monoclinic MgCd$_5$O$_6$ [C2]
functional: PBE
volume: 16.3 Å³ per atom